Simulation summary

Crystal	Case	Functional	Minimum bond length from adsorbed-species scandium to surface aluminum [Å]	d_max(Sc-C) within the adsorbate [Å]	C–C bond length in the adsorbate [Å]
ScCp adsorbed on Al/Sc-terminated Al3Sc(111) precovered with 13.8 Al per nm²	supercell area of 1.16 nm²	rev-vdW-DF2	2.79	2.46	1.42